Calculated properties

## 4H-SiC (P6_3mc), carbon-site chlorine (Cl(C)), C(h) site, total magnetization 0 μ_B (q = +3) and 1 μ_B (q = +2), metastable structure at q = +3
HISS results
remark: other motions may carry the capture; the carrier moves to other atoms on the way, and a lower barrier may exist; such barriers missed their lab check, and real ones can be far lower
Marcus activation energy for electron capture by the defect in charge state +3: 0.38 eV

## amorphous indium gallium oxide (1:1 In:Ga) with one O replaced by Cl, 3-fold O site, pre-defect distances 1.84/1.86 Å to Ga and 2.08 Å to In
HSE06 (relaxed in HSE06) results
remark: a learned potential made the glass; not checked against measurements; one site in one model; the ion has left its site, so it's more like an interstitial near a neutral vacancy; includes a lasting rearrangement of the glass
E_CBM - E(1+/1−): -1.04 eV

## Mo(110) (bare) against a-Si3N4 terminated by NH2 at 4.3 per nm² and NH at 4.3 per nm², initial uptake of dicarbonyl(methylcyclopentadienyl)(nitrosyl)molybdenum with no inhibitor, precursor pressure of 10 Pa
transition-state theory on optB88-vdW//r2SCAN+rVV10 (no better than guessing on published processes) results
remark: r2SCAN+rVV10 missed its lab check on sticking probabilities; first steps on ideal surfaces, not a film's selectivity; one patch of a glass that a learned potential made; the slab has a lower form; this approach missed its lab check on selectivity; uptake on Mo(110) may be too high
log10 of the uptake rate ratio of Mo(110) to Si3N4 at 150 °C: 9.8
log10 of the uptake rate ratio of Mo(110) to Si3N4 at 250 °C: 9.0
log10 of the uptake rate ratio of Mo(110) to Si3N4 at 350 °C: 8.4

## fluorinated α-Al2O3 (0001) surface with an F coverage of 10.2 nm⁻², reaction Al(PMe3)* + 3 F* → Al vacancy + AlF3(PMe3)(g) at a top Al atom (originally bonded to 3 F and 3 O), 1.37 nm² cell of a rebuilt version of the surface
RPBE//r2SCAN+rVV10 results
remark: not checked against measurements; a state may be metastable; the starting site has a lower form; the surface has many rebuilt forms, and lower ones may exist
etch product desorption energy: 2.51 eV

## bare Co(0001) surface, bis(ethylcyclopentadienyl)ruthenium adsorbed on a full inhibitor layer of acetic acid (bound by AcOH → C2H3O2* + ½ H2; 6.8 per nm²), less one molecule per cell,, supercell area 1.47 nm², p_gas = 10 Pa
transition-state theory on rev-vdW-DF2//r2SCAN+rVV10 results
remark: not checked against measurements; with estimated vibrations
log10 θ_mol,eq (fractional, non-reactive) at 250 °C: -7.0

## surface reaction NH3* + O* ⟶ NH2* + OH* on the Ru(0001) slab
rev-vdW-DF2 results
remark: this method missed its lab check
reaction barrier referenced to the separately adsorbed reactants: 1.15 eV

## V2B3 (Cmcm)
r2SCAN + spin-orbit coupling results
remark: not checked against measurements
a-axis ρ₀λ figure of merit in the constant-mean-free-path approximation: 10.3 ×10⁻¹⁶ Ω m²
resistivity–mean free path product for transport along b, constant-λ approximation: 13.0 ×10⁻¹⁶ Ω m²
(ρ₀λ)_c, constant mean free path: 8.16 ×10⁻¹⁶ Ω m²
direction-averaged ρ₀λ product (constant mean free path approximation): 10.1 ×10⁻¹⁶ Ω m²

## α-cristobalite SiO2(101) with 4.9 single silanols per nm², W atom (in F4H2NW; bonded to 4 F and N, and to O of the surface) of the adsorbed product of the step O-WF5* + NH3 → O-WF4(NH2)* + HF (earlier: WF6 binds at O-H and loses F as HF), coverage 0.61 per nm²
r2SCAN on r2SCAN+rVV10 geometries results
remark: the product may have lower forms
ground-state partial charge on W from Bader analysis: 3.23 e